Simulation summary

PBEsol gives the band of the torsion of OH bonded to Mo (mixed with the bend of OH bonded to Mo; the higher in wavenumber of 2 such; one mode per cell) at the reacting site after the step O-MoCl3(OH)* + H2O → O-MoCl2(OH)2* + HCl (earlier: MoCl5 binds at O-H and loses Cl as HCl, then H2O replaces the grafted group's Cl with OH, releasing HCl) on α-cristobalite SiO2(101) surface with 4.9 single silanol groups per nm² (cell area 1.6 nm²) (remark: such values missed their lab check in r2SCAN+rVV10; the product may have lower forms; less sure, as it couples to atoms that were held) a harmonic normal-mode frequency of 879 cm^-1.